* HfNi4As2, (001) film, about 8 Å thick (on the ordered crystal's own axes): DFT (PBEsol) DOS near E_F (about ±0.2 eV) 0.830 states/eV per atom
* Nb6O3SiC2 (space group C2): DFT (PBEsol) density 7.619 g/cm³, mean nearest-neighbour (NN) spacing 2.237 Å, unit-cell parameter a 4.273 Å, cell length b 10.48 Å, unit cell dimension c 6.684 Å, ∠(a, c) of the conventional cell 106.8 °